DFT results

Calculations on orthorhombic F3NaZn (space group Pnma) (ion: F, by: vacancy, directions: 3) with HSE06 (on a learned potential's structures, which DFT didn't relax again where its forces were small, with any size correction from that potential's own relaxations, and in HSE06's lattice) yield an Em(V_F) for 3D percolation (HSE06) of 0.28 eV.